Simulation summary

| formula | system | method | remark | result |
|---|---|---|---|---|
| Mo(N(CH3)2)2 adsorbed on Mo(111) | - | rev-vdW-DF2 | - | net Bader charge on the adsorbate -0.49 e; work function change on adsorption (one adsorbate per 1.2 nm²) -0.61 eV; highest harmonic wavenumber of the adsorbate 2995 cm-1 |
| RuCp2 adsorbed on Si(100)-(2×1), with one OH and one H on each dimer, and every OH on the same side of the row | coverage 0.85 per nm², intact | r²SCAN+rVV10 | - | net Bader charge on the adsorbate 0.09 e; vacuum level shift on adsorption -0.58 eV |
| SiBr₂CH₃ adspecies on the Si termination of tetragonal WSi₂(112) | - | rev-vdW-DF2 | some starts fell apart, so it may be short-lived | net Bader charge on the adsorbate -0.14 e; work function change on adsorption (one adsorbate per 1.24 nm²) 0.07 eV; highest harmonic wavenumber of the adsorbate 3035 cm-1 |
| GaMe3 adsorbed on α-quartz SiO2(0001) with 9.7 geminal silanols per nm² | coverage 0.70 per nm², intact | r²SCAN+rVV10 | - | net Bader charge on the adsorbate -0.01 e; vacuum level shift on adsorption 0.10 eV |
| TiCl4 adsorbed on GaN(0001), with H on three in four of the top Ga atoms | coverage 0.95 per nm², intact | r²SCAN+rVV10 | the slab has an unscreened polarization field; a bond of the surface opens | net Bader charge on the adsorbate -0.09 e; vacuum level shift on adsorption -0.24 eV |
| AlCl₃ adsorbed on the clean α-Al₂O₃(0001) surface | coverage 0.73 per nm², intact | r²SCAN+rVV10 | - | net Bader charge on the adsorbate 0.03 e; vacuum level shift on adsorption 0.38 eV |
| HBr on H-covered Co(0001) (θ_H = 1 ML, fcc hollows) | coverage 1.19 per nm², intact | r²SCAN+rVV10 | - | net Bader charge on the adsorbate -0.02 e; work function change on adsorption 0.33 eV; magnitude of the adsorbate's Hirshfeld spin moment 0.00 μB |
| HfCl₄ on the bare (010) surface of orthorhombic NiSi (Pnma, b the shortest lattice parameter) | coverage 0.89 per nm², intact | r²SCAN+rVV10 | the thin slab distorts; the surface is metastable, as it has a lower form | net Bader charge on the adsorbate -0.45 e; work function change on adsorption 0.09 eV |